Computed values

The (110) surface of TiTaSi4 (space group F222) (8.3 Å film) was studied in DFT (r2SCAN), where its electron work function equals 4.2 eV.

the (110) CoCuAl surface (space group I4mm, #107) (10.0 Å thick film) was studied in DFT (PBEsol), where its electron work function equals 4.8 eV.

A nanosheet of Mo3 Re1 S8 (space group Cm) (2-layer slab) was studied in r2SCAN+rVV10 (remark: doubtful), where its electron work function equals 4.5 eV.

Within DFT (r2SCAN), the (11$\bar{2}$0) ordered SnSe$_{0.2}$Te$_{0.8}$ surface (space group R$\bar{3}$m, #166) (6.6 Å thick film) is found to have an electron work function of 4.4 eV.